DFT results

Ga6P5As in P3m1, neutral P vacancy (site 3 of 5), 36-atom cell by PBEsol (remark: doubtful) => total spin moment ms of the cell 0.499 μ_B, largest atomic spin magnetic moment 0.054 μ_B
NbTaLi2O6 in R3, #146, point defect Li_Nb⁰, calculated in a cell of 40 atoms by LDA => total spin moment ms of the cell 4 μ_B, largest atomic spin magnetic moment 0.868 μ_B
KI in Fm-3m, Pb substituting for K, 1 in 16 by r2SCAN => total spin moment ms of the cell 0.996 μ_B, largest atomic spin magnetic moment 0.326 μ_B
ScYSi2O7 in C2, #5, point defect Bi_Si, 1/6 substitution by r2SCAN => total spin moment ms of the cell 1 μ_B, largest atomic spin magnetic moment 0.348 μ_B
AlScSe3 in P3m1, #156, point defect Sn_Al, 1/7 substitution by LDA => total spin moment ms of the cell 0.938 μ_B, largest atomic spin magnetic moment 0.186 μ_B
Zn2MgO3 in P3m1, #156, point defect Ni_Zn (site 1 of 2), 12.5% Ni-doped by PW91 => total spin moment ms of the cell 2.042 μ_B, largest atomic spin magnetic moment 1.548 μ_B
B2CSe in R3m, #160, point defect B_C⁰, calculated in a cell of 28 atoms by PBE (remark: doubtful: the moment doesn't fit the electron count, so bands are partly filled on this k-mesh) => total spin moment ms of the cell 0.553 μ_B, largest atomic spin magnetic moment 0.021 μ_B
SnZnLi2Se4 in I-4, #82, point defect Fe_Zn, 1/4 substitution by PBE => total spin moment ms of the cell 3.999 μ_B, largest atomic spin magnetic moment 3.245 μ_B
ZnMgO2 in R-3m, #166, point defect V_Mg⁰, calculated in a cell of 64 atoms by PBEsol (remark: doubtful: the moment doesn't fit the electron count, so bands are partly filled on this k-mesh) => total spin moment ms of the cell 1.471 μ_B, largest atomic spin magnetic moment 0.110 μ_B
TaNbCo4 in F-43m, neutral Ta-on-Co antisite, 24-atom cell by PBE (remark: doubtful) => total spin moment ms of the cell 0.016 μ_B
defect chalcopyrite Ga2CdS4 in I-4, #82, point defect Zn_Ga (site 2 of 2), 1/10 substitution by PBE (remark: doubtful) => total spin moment ms of the cell 0.107 μ_B, largest atomic spin magnetic moment 0.009 μ_B
InZnScO4 in Imma, #74, point defect Zn_Sc⁰, calculated in a cell of 28 atoms by PBE (remark: doubtful) => total spin moment ms of the cell 1 μ_B